Computed values

Formula  Space group  Case  Functional  Remark  Result
surface step Rh(CH2CHCH2)3* + H* → Rh(CH2CHCH2)2* + CH3CHCH2* on an Rh(111) slab carrying 5.1 preadsorbed H atoms per nm²  -  slab cell with a surface area of 1.57 nm²  r2SCAN+rVV10//rev-vdW-DF2  the same calculation in rev-vdW-DF2 missed its lab check on clean surfaces' barriers; a lower path, on which other bonds change too, may exist; only an estimate, as no saddle converged; the slab's lower magnetic state isn't used; the clean surface's cell may differ in width; the clean surface's value is doubtful  ETS(covered) − ETS(clean), both relative to the gas phase 0.03 eV
dication [Cu(C2H4N4)(H2O)5]²⁺ in water  -  octahedral, doublet, ligand bound by 1 ring N, protonated at ring N; ligand, in any protonation state: 3-amino-1,2,4-triazole  B3LYP-D4/C-PCM with no outer waters  -  bond distance between the copper centre and the N donor in the ligand ring 1.969 angstrom; shortest Cu–OH2 bond length 2.025 angstrom; Cu–H2O bond length (max) 2.377 angstrom
hexagonal HfMo2  #194  r2SCAN-optimized geometry  LAK + Boltzmann transport with a constant mean free path  not checked against measurements  transverse orbital magnetoresistance Δρ/ρ at Bλ = 100 T nm (averaged over three axes) 2.0 %; transverse orbital magnetoresistance Δρ/ρ at Bλ = 1000 T nm (averaged over three axes) 45 %; orbital contribution to the longitudinal magnetoresistance at Bλ = 100 T nm, averaged over x, y and z 0.56 %; orbital contribution to the longitudinal magnetoresistance at Bλ = 1000 T nm, averaged over x, y and z 6.5 %
S–Hg pair (neutral atoms, isolated)  -  unrestricted formalism, lowest electronic state obtained  scalar-relativistic r2SCAN  spin-contaminated, so the true ground state's may differ  number of excess majority-spin electrons at a distance of 0.6 Å 0.00; number of excess majority-spin electrons at a distance of 0.7 Å 0.00
tetrahydrofuran adsorbed on α-cristobalite SiO2(101) with 4.9 single silanols per nm²  -  molecular adsorption, coverage 0.61 nm⁻²  r2SCAN+rVV10  -  net atoms-in-molecules (Bader) charge on the adsorbate 0.05 e; adsorbate-induced shift of the vacuum level -0.29 eV
aqueous-phase hydrolysis of the Si-O linkage by H3O⁺ in the Si(OSiH3)F2-OSiH3 cluster representing SiO2  -  microsolvated by 3 extra waters, 1 mol/L etchant, associative route  r2SCAN-D4/SMD//B3LYP-D4  this method missed its lab check; probably too high, as the hydronium must stay beside the bond  ΔG‡ at 25 °C (maximum rise in G from the reactants or any prior minimum) 75.4 kJ/mol; per-bond log10 TST rate (rate in s⁻¹) for 1 M etchant at T = 25 °C -0.4
In-Ga-O in the amorphous phase (In:Ga at. ratio 1:1)  -  O atom (neighbours In at 2.02 Å (which has 6 O), In at 2.15 Å (7 O), In at 2.16 Å (5 O), In at 2.30 Å (4 O); 3.28 Å from the defect) at an O vacancy holding one H (charge -1; as H on metal; the missing O was bonded to 3 In and 1 Ga; nearest metals In at 2.0 Å, Ga at 2.1 Å, In at 2.2 Å, In at 2.4 Å and Ga at 3.2 Å)  r2SCAN ΔSCF  not checked against measurements; a learned potential made the glass; it may ionize in a larger cell; metals trap two of the electrons, and in HSE06 such forms are almost never as stable as charge +1; without the cell's charged background, about 0.2 eV higher per unit of positive charge  EB(O 1s) − ⟨EB(O 1s, defect-free film)⟩ -0.74 eV
Mo(NH3)F(ad) → Mo(NH2)(HF)(ad) step on the Mo/N termination of β-Mo2N(001)  -  -  harmonic transition-state theory on RPBE//rev-vdW-DF2  probably too high; no saddle, and the path may rise further  log10 of the rate constant of the forward reaction in s⁻¹ at 200 °C -2.1; log10 of the rate constant of the forward reaction in s⁻¹ at 300 °C 0.8; log10 of the rate constant of the forward reaction in s⁻¹ at 400 °C 2.9; log10(k_−1/s⁻¹), reverse step, T = 300 °C 9.1
zero-bias MIM junction of FE Hf0.5Zr0.5O2(001) (Pca2_1) with Hf(0001) on both sides  -  ordered alloy, 8 cation layers thick, Hf (hcp) strained to the film's in-plane lattice, single-domain state, abrupt interfaces, polarization zero at cubic fluorite  PBEsol with a finer k-mesh on r2SCAN+rVV10 geometries  the same calculation in r2SCAN+rVV10 missed its lab check; the electrode is strained by up to 5.1%; includes any change in the interface's bonding  change in electron Schottky barrier height on polarization reversal (P away from minus toward the electrode) -0.38 eV
reaction Cu(hfac)* → Cu(CF3C(O)CC(CF3)O)* + H* on Cu(111)  -  hfac: hexafluoroacetylacetonate  rev-vdW-DF2  this method puts whole depositions too far uphill  reaction energy at infinite separation of the adsorbed species 0.83 eV
α-Al2O3  R-3c  interstitial Ru, in its lowest form at each charge  HSE06  not checked against measurements  ε(+3/+2) − Ev 1.84 eV; rate of change with pressure of ET − EV for the (+3/+2) level -22 meV/GPa; shift per unit pressure of the (+3/+2) trap depth measured from the conduction band edge, EC − ET 73 meV/GPa
amorphous-phase InGaZnO4  -  O atom (neighbours Ga at 1.88 Å (which has 5 O), Zn at 2.10 Å (5 O), In at 2.14 Å (5 O), In at 2.35 Å (5 O); 2.62 Å from the defect) at an O vacancy (charge 0; the missing O was bonded to 3 In and 1 Zn; nearest metals Zn at 1.6 Å, In at 2.0 Å, In at 2.3 Å, In at 2.5 Å and Zn at 3.0 Å)  r2SCAN ΔSCF  not checked against measurements; a learned potential made the glass  EB(O 1s) − ⟨EB(O 1s, defect-free film)⟩ -0.05 eV
interstitial molecular O2 in amorphous In-Ga-Zn-O with In:Ga:Zn of 1:1:2  -  cavity-adjacent site, triplet η¹-O2 when q = 0, terminal O not metal-coordinated, bound O at r(Zn–O) = 2.46 Å, EC − EF = 0, relative to O2(g)  HISS  a learned potential made the glass; not checked against measurements, and a related check on crystals missed; without dispersion; one site in one model  charged-state formation energy (q = 0) 0.66 eV; charged-state formation energy (q = -1) -0.17 eV; charged-state formation energy (q = -2) -0.84 eV
C  Fd-3m  Ce on C's site, charge +2, no free-carrier scattering, 1e20 defects/cm³  PBEsol (partly with r2SCAN force constants) + T-matrix and Boltzmann transport  the same calculation in r2SCAN missed its lab check on dopants that give free carriers; from a small supercell, whose images affect the defect strongly  mode-averaged phonon scattering rate at 4 THz due solely to defect-induced mass disorder 11 ns⁻¹; mode-averaged phonon scattering rate at 6 THz due solely to defect-induced mass disorder 390 ns⁻¹; mode-averaged phonon scattering rate at 8 THz due solely to defect-induced mass disorder 490 ns⁻¹; mode-averaged phonon scattering rate at 12 THz due solely to defect-induced mass disorder 85 ns⁻¹; mode-averaged phonon scattering rate at 16 THz due solely to defect-induced mass disorder 57 ns⁻¹; mode-averaged phonon scattering rate at 24 THz due solely to defect-induced mass disorder 80 ns⁻¹
hexagonal Zr  #194  interstitial H diffusion, quantum tunneling not included, direction of highest diffusivity, approximately isotropic  r2SCAN + harmonic transition-state theory  this method missed its lab check on activation energies  base-10 logarithm of the diffusivity D (m²/s) at 100 °C -12.5; base-10 logarithm of the diffusivity D (m²/s) at 400 °C -9.7; base-10 logarithm of the diffusivity D (m²/s) at 800 °C -8.4; diffusion Ea (local Arrhenius slope, 400 °C) 0.47 eV; log₁₀ of the diffusivity prefactor in m²/s at 400 °C -6.1
Si(100)-(2×1), with one Cl on each dimer atom  -  reaction B2H6 → B2H5* + H* (opening one of the surface's Si-Si bonds), 1.18 nm² cell  r2SCAN+rVV10  this method missed its lab check on barriers  activation barrier from the adsorbed state 2.62 eV; apparent activation energy relative to the separated reactants 2.43 eV
SiFI2 adsorbed on Si-terminated C49-TiSi2(021) (axes a < c < b)  -  -  rev-vdW-DF2  some starts fell apart, so it may be short-lived  shortest Si_ads–Si_surf distance 2.35 angstrom; adsorbate F–Si bond length 1.62 angstrom; adsorbate Si–I bond length 2.47 angstrom
clean ruthenium (0001) surface  -  reaction [C7H5O]* + Ru(EtCp)2 → EtCp* + [C7H5O]Ru(EtCp)* (Ru(EtCp)2 = bis(ethylcyclopentadienyl)ruthenium) at a full inhibitor layer of benzaldehyde (bound by benzaldehyde → C7H5O* + ½ H2; 2.5 per nm²), less one molecule per cell,, in-plane cell area 1.57 nm²  r2SCAN+rVV10  not checked against measurements  apparent activation energy relative to the separated reactants 1.61 eV; activation barrier from the adsorbed state 2.84 eV; reaction energy with the products still adsorbed, referenced to the separated reactants 0.58 eV
reaction Si2HCl5(g) → SiCl3SiHCl(g) + Cl(g)  -  parent molecule: pentachlorodisilane  r2SCAN-D4//ωB97X-D3(BJ)  not checked against measurements  BDE at 0 K 4.48 eV
aqueous-phase reaction between H2O and SiH(OH)(AsH2)(SiH3) forming Si(OH)2(AsH2)(SiH3) and H2  -  solutes in molecular (undissociated) form, 1 M in pure water, implicit solvation only  ωB97M-V/C-PCM//B3LYP-D4  checked against only a few measurements  Gibbs free energy of reaction at 25 °C -86.3 kJ/mol
dissociative ionization of gas-phase SF6 by electron impact to give SF5⁺ + F + 2e⁻  -  -  r2SCAN-D4//ωB97X-D3(BJ)  not checked against measurements  minimum energy thermochemically required for the reaction at 0 K 14.01 eV
lanthanum- and fluorine-doped TiO2 of the α-PbO2 type (1 La in place of titanium and 1 F in place of oxygen in 8 formula units)  -  fully optimized lattice, most stable atomic arrangement found  LDA  the same calculation in r2SCAN+rVV10 missed its lab check; the rutile cell is partly reconstructed; the α-PbO2-type cell is partly reconstructed; these methods wrongly put other TiO2 phases below rutile; the α-PbO2-type cell's phonons weren't tested  ΔE vs. rutile -74.7 meV per formula unit
the gas-phase ligand exchange Al(CH3)2Cl + SiH3N(CH3)2 → Al(N(CH3)2)(CH3)Cl + SiH3CH3  -  -  ωB97X-D3(BJ)  -  entropy of activation at 298 K and 1 bar (singlet pathway, from separated reactants) -219.4 J/(mol K); ZPE(TS) − ΣZPE(isolated reactants) for the singlet path 12.6 kJ/mol
perovskite SrTiO3 with 3 Ba for Sr in 4 formula units  -  lowest arrangement found, (110) film clamped to the lattice of SrRuO3, space group Pmm2  r2SCAN+rVV10  not checked against measurements; for one orientation of the dopants  Sr effective coordination number 11.7; maximum Sr displacement from the ideal position 0.12 angstrom; avg. bond distance for Ti 1.951 angstrom; d_min of Ti bonds 1.873 angstrom; Ti effective coordination number 5.6; maximum Ti displacement from the ideal position 0.15 angstrom